compound & symmetry & theory & result \\
\hline
RhZn7 & Fm-3m & r²SCAN & electrons per atom (filled shells, Rh 4d) 8.8; band centre from the Fermi level (filled shells, Rh 4d) -2.56 eV; electrons per atom (filled shells, Zn 3d) 10; band centre from the Fermi level (filled shells, Zn 3d) -7.90 eV \\
C$_{14}$H$_{10}$Au$_2$CuN$_6$ & #14 & r2SCAN+rVV10 & electrons per atom (filled shells, Cu 3d) 9.3; band centre from the valence band top (filled shells, Cu 3d) -1.90 eV; electrons per atom (filled shells, Au 5d) 9.5; band centre from the valence band top (filled shells, Au 5d) -2.46 eV; electrons per atom (filled shells, C 2p) 2.8; band centre from the valence band top (filled shells, C 2p) -4.59 eV \\
Y-Pt-In compound Y$_2$Pt$_3$In$_5$ & #36 & r²SCAN & electrons per atom (filled shells, In 5p) 2.1; band centre from the Fermi level (filled shells, In 5p) -3.23 eV \\
Fr2Tl3Sb & C2/c & r²SCAN & electrons per atom (filled shells, Tl 6s) 1.7; band centre from the Fermi level (filled shells, Tl 6s) -5.70 eV; electrons per atom (filled shells, Tl 6p) 1.7; electrons per atom (filled shells, Sb 5s) 1.7; band centre from the Fermi level (filled shells, Sb 5s) -8.28 eV; electrons per atom (filled shells, Sb 5p) 3.6 \\
potassium lanthanum plutonium sulfide (K$_3$La$_2$PuS$_6$) & #12 & r2SCAN+rVV10 & electrons per atom (filled shells, K 3p) 6.0; band centre from the valence band top (filled shells, K 3p) -13.87 eV; electrons per atom (filled shells, La 5d) 1.7; electrons per atom (filled shells, La 4f) 0.2; band centre from the valence band top (filled shells, La 4f) -2.04 eV; electrons per atom (filled shells, Pu 6d) 2.0 \\
Tl4HgU3O12 & Im-3m & r²SCAN & electrons per atom (filled shells, U 6d) 1.8; band centre from the valence band top (filled shells, U 6d) -3.70 eV; electrons per atom (filled shells, U 5f) 2.5; band centre from the valence band top (filled shells, U 5f) -2.07 eV; electrons per atom (filled shells, O 2p) 4.6; band centre from the valence band top (filled shells, O 2p) -2.25 eV \\
ScInSeS & #160 & r²SCAN & electrons per atom (filled shells, Sc 3d) 1.6; electrons per atom (filled shells, In 5s) 1.7; band centre from the valence band top (filled shells, In 5s) -3.75 eV; electrons per atom (filled shells, In 5p) 1.0; electrons per atom (filled shells, Se 4p) 4.7; band centre from the valence band top (filled shells, Se 4p) -3.16 eV \\
Sr$_2$Mn$_2$CuAs$_2$O$_2$ & #119 & r²SCAN & electrons per atom (filled shells, As 4p) 4.5; band centre from the Fermi level (filled shells, As 4p) -2.98 eV; electrons per atom (filled shells, O 2p) 5.3; band centre from the Fermi level (filled shells, O 2p) -4.35 eV \\
zirconium platinum aluminum antimonide (Zr$_2$Pt$_2$AlSb) & #122 & r²SCAN & electrons per atom (filled shells, Zr 4d) 3.0; band centre from the valence band top (filled shells, Zr 4d) -2.20 eV; electrons per atom (filled shells, Pt 5d) 8.9; band centre from the valence band top (filled shells, Pt 5d) -3.87 eV; electrons per atom (filled shells, Al 3p) 2.4; band centre from the valence band top (filled shells, Al 3p) -2.05 eV \\
MgFeNpO6 & No. 163 & r2SCAN+U & electrons per atom (filled shells, Fe 3d) 5.6; band centre from the valence band top (filled shells, Fe 3d) -5.98 eV; electrons per atom (filled shells, Np 6d) 1.7; band centre from the valence band top (filled shells, Np 6d) -3.79 eV; electrons per atom (filled shells, Np 5f) 3.5; band centre from the valence band top (filled shells, Np 5f) -2.18 eV \\
Ni-Ir-Bi compound NiIrBi$_6$ & #12 & r2SCAN+rVV10 & electrons per atom (filled shells, Bi 6p) 3.2; band centre from the Fermi level (filled shells, Bi 6p) -3.09 eV \\
Mg-Rh-Ag compound Mg$_6$RhAg$_3$ & #11 & r²SCAN & electrons per atom (filled shells, Rh 4d) 9.0; band centre from the Fermi level (filled shells, Rh 4d) -2.01 eV; electrons per atom (filled shells, Ag 4d) 9.9; band centre from the Fermi level (filled shells, Ag 4d) -5.38 eV \\
Hf-Zr-Fe compound HfZrFe & #12 & r²SCAN & electrons per atom (filled shells, Hf 5d) 3.1; band centre from the Fermi level (filled shells, Hf 5d) -1.78 eV; electrons per atom (filled shells, Zr 4d) 3.1; band centre from the Fermi level (filled shells, Zr 4d) -1.81 eV; electrons per atom (filled shells, Fe 3d) 6.9; band centre from the Fermi level (filled shells, Fe 3d) -1.89 eV \\
Y-Cu-Al compound YCuAl & #62 & r²SCAN & electrons per atom (filled shells, Y 4d) 2.1; band centre from the Fermi level (filled shells, Y 4d) -2.10 eV; electrons per atom (filled shells, Cu 3d) 9.7; band centre from the Fermi level (filled shells, Cu 3d) -3.34 eV; electrons per atom (filled shells, Al 3p) 2.6; band centre from the Fermi level (filled shells, Al 3p) -2.14 eV \\
NaCaMgFeSi$_4$O$_{12}$ & #5 & r2SCAN+U & electrons per atom (filled shells, Fe 3d) 5.6; band centre from the valence band top (filled shells, Fe 3d) -5.48 eV; electrons per atom (filled shells, Si 3p) 0.9; band centre from the valence band top (filled shells, Si 3p) -4.49 eV; electrons per atom (filled shells, O 2p) 5.2; band centre from the valence band top (filled shells, O 2p) -2.66 eV \\
La-Au-In compound La$_2$Au$_3$In & #69 & r²SCAN & electrons per atom (filled shells, La 5d) 2.2; band centre from the Fermi level (filled shells, La 5d) -2.49 eV; electrons per atom (filled shells, La 4f) 0.2; band centre from the Fermi level (filled shells, La 4f) -1.82 eV; electrons per atom (filled shells, Au 5d) 9.6; band centre from the Fermi level (filled shells, Au 5d) -4.63 eV \\
Rh-Pd-In compound Rh$_5$PdIn$_6$ & #65 & r²SCAN & electrons per atom (filled shells, In 5p) 2.0; band centre from the Fermi level (filled shells, In 5p) -4.22 eV \\
strontium bismuth oxide (Sr$_2$BiO$_4$) & #55 & r²SCAN & electrons per atom (filled shells, Bi 6s) 1.5; band centre from the Fermi level (filled shells, Bi 6s) -9.44 eV; electrons per atom (filled shells, Bi 6p) 1.3; band centre from the Fermi level (filled shells, Bi 6p) -4.76 eV; electrons per atom (filled shells, O 2p) 5.1; band centre from the Fermi level (filled shells, O 2p) -3.02 eV \\
palladium gold fluoride (PdAuF$_6$) & #2 & r²SCAN & electrons per atom (filled shells, Pd 4d) 7.6; band centre from the valence band top (filled shells, Pd 4d) -3.94 eV; electrons per atom (filled shells, Au 5d) 9.0; band centre from the valence band top (filled shells, Au 5d) -2.35 eV; electrons per atom (filled shells, F 2p) 5.5; band centre from the valence band top (filled shells, F 2p) -3.83 eV \\
Y-Sc-Sn compound YSc$_2$Sn & #63 & r²SCAN & electrons per atom (filled shells, Sn 5p) 3.4; band centre from the Fermi level (filled shells, Sn 5p) -2.12 eV \\
C$_{10}$H$_{18}$CoN$_2$O$_8$ & #14 & r2SCAN+rVV10 & electrons per atom (filled shells, N 2p) 2.9; band centre from the valence band top (filled shells, N 2p) -5.89 eV; electrons per atom (filled shells, H 1s) 0.6; band centre from the valence band top (filled shells, H 1s) -6.99 eV; electrons per atom (filled shells, Co 3d) 7.2; band centre from the valence band top (filled shells, Co 3d) -1.81 eV \\
CuSe$_4$S$_2$Br$_2$ & #2 & r2SCAN+rVV10 & electrons per atom (filled shells, Cu 3d) 9.5; band centre from the valence band top (filled shells, Cu 3d) -2.54 eV; electrons per atom (filled shells, Se 4p) 4.0; electrons per atom (filled shells, S 3p) 4.2; electrons per atom (filled shells, Br 4p) 5.5; band centre from the valence band top (filled shells, Br 4p) -2.23 eV \\
nickel aluminum tungsten oxide (NiAlW$_2$O$_8$) & #1 & r2SCAN+U & electrons per atom (filled shells, Ni 3d) 8.2; band centre from the valence band top (filled shells, Ni 3d) -3.89 eV; electrons per atom (filled shells, Al 3p) 0.6; band centre from the valence band top (filled shells, Al 3p) -6.57 eV; electrons per atom (filled shells, W 5d) 3.1; band centre from the valence band top (filled shells, W 5d) -5.90 eV \\
rubidium lithium lead oxide (Rb$_2$Li$_{14}$Pb$_3$O$_{14}$) & #71 & r²SCAN & electrons per atom (filled shells, O 2p) 5.2; band centre from the valence band top (filled shells, O 2p) -1.23 eV \\
francium potassium nitride (FrKN$_4$) & #141 & r²SCAN & electrons per atom (filled shells, K 3p) 6.0; band centre from the Fermi level (filled shells, K 3p) -15.36 eV; electrons per atom (filled shells, N 2p) 3.4; band centre from the Fermi level (filled shells, N 2p) -7.60 eV \\
CsRbZn2As2 & P-3m1 & r2SCAN+rVV10 & electrons per atom (filled shells, As 4s) 1.8; band centre from the valence band top (filled shells, As 4s) -10.36 eV; electrons per atom (filled shells, As 4p) 4.7; band centre from the valence band top (filled shells, As 4p) -1.99 eV \\
Mg14FeVO16 & P4/mmm & r2SCAN+U & electrons per atom (filled shells, Fe 3d) 6.2; band centre from the valence band top (filled shells, Fe 3d) -4.53 eV; electrons per atom (filled shells, V 3d) 3.6; band centre from the valence band top (filled shells, V 3d) -1.09 eV; electrons per atom (filled shells, O 2p) 5.5; band centre from the valence band top (filled shells, O 2p) -5.01 eV \\
hafnium indium germanide (Hf$_4$InGe$_7$) & #119 & r²SCAN & electrons per atom (filled shells, Ge 4s) 1.3; band centre from the Fermi level (filled shells, Ge 4s) -9.06 eV; electrons per atom (filled shells, Ge 4p) 2.7; band centre from the Fermi level (filled shells, Ge 4p) -3.81 eV \\
La-Pd-Pt-Sn compound La$_2$PdPtSn$_4$ & #38 & r²SCAN & electrons per atom (filled shells, La 5d) 2.1; band centre from the Fermi level (filled shells, La 5d) -2.23 eV; electrons per atom (filled shells, La 4f) 0.2; band centre from the Fermi level (filled shells, La 4f) -1.55 eV; electrons per atom (filled shells, Pd 4d) 9.3; band centre from the Fermi level (filled shells, Pd 4d) -3.66 eV \\
Mg-Au-Zn compound Mg$_3$AuZn & #74 & r²SCAN & electrons per atom (filled shells, Au 5d) 9.8; band centre from the Fermi level (filled shells, Au 5d) -5.19 eV; electrons per atom (filled shells, Zn 3d) 10; band centre from the Fermi level (filled shells, Zn 3d) -7.55 eV \\
ordered Zr$_{0.5}$Ti$_{0.5}$Ga$_3$ & #123 & r²SCAN & electrons per atom (filled shells, Ga 4p) 2.1; band centre from the Fermi level (filled shells, Ga 4p) -4.45 eV \\
gold zinc antimonide (Au$_5$ZnSb) & #123 & r²SCAN & electrons per atom (filled shells, Sb 5p) 3.5; band centre from the Fermi level (filled shells, Sb 5p) -3.67 eV \\